First-principles data

## amorphous SiBCN containing 8 atomic percent hydrogen (modeled as Si₂₈B₂₄N₅₄C₈H₁₀), reaction B-N + HBr → B-Br + H-N of one molecule with one B-N bond, averaged over 2 representative bonds
r2SCAN on r2SCAN+rVV10 geometries results
remark: barely checked against measurements; the glass is a bond-switching model; this glass's gap and easiest reactions may be those of defects; probably about 0.2 eV too low, to judge by coupled cluster on molecules; many such bonds gave no path; the molecule may have easier ways to react; at some sites the attacked bond doesn't fully break
transition-state energy (relative to the free gas and the empty glass): 2.74 eV
activation barrier (from the molecule's lowest state beside the bond): 1.63 eV

## glassy Hf₂Si₂O₅N₂, reaction Si-O + H2 → Si-H + H-O of one molecule with one Si-O bond, one typical bond, r = 1.66 Å, attacked Si with CN_O = 2 and CN_N = 2, leaving O with CN_Si = 1 and CN_Hf = 2, leaving-atom angles to the bond 92°/97°
PBE0-D3(BJ) on r2SCAN+rVV10 geometries results
remark: barely checked against measurements; a learned potential made the glass; other bonds change too; probably about 0.2 eV too low, to judge by coupled cluster on molecules; the search is unsure in glasses with a metal; the highest of 2 saddles
transition-state energy (relative to the free gas and the empty glass): 2.77 eV
activation barrier (from the molecule's lowest state beside the bond): 1.93 eV

## amorphous Ga2O3, reaction Ga-O + H2S → Ga-SH + H-O of one molecule with one Ga-O bond, at one 1.85 Å bond picked as typical, with the attacked Ga bonded to 5 O, and the leaving O to 2 Ga at an angle of 126° to the bond
PBE0-D3(BJ) on r2SCAN+rVV10 geometries results
remark: barely checked against measurements; a learned potential made the glass; other bonds change too; probably about 0.2 eV too low, to judge by coupled cluster on molecules; the search is unsure in glasses with a metal; the attacked bond doesn't fully break
transition-state energy (relative to the free gas and the empty glass): 1.83 eV
activation barrier (from the molecule's lowest state beside the bond): 0.44 eV

## non-crystalline sp² BN, reaction B-N + HBr → B-Br + H-N of one molecule with one B-N bond, single typical site: bond length 1.48 Å, B under attack with 3 N neighbors, departing N with 3 B neighbors and angles to the bond of 105° and 108°
r2SCAN on r2SCAN+rVV10 geometries results
remark: barely checked against measurements; the glass is a bond-switching model; probably about 0.2 eV too low, to judge by coupled cluster on molecules; the highest of 3 saddles
transition-state energy (relative to the free gas and the empty glass): 2.76 eV
activation barrier (from the molecule's lowest state beside the bond): 2.34 eV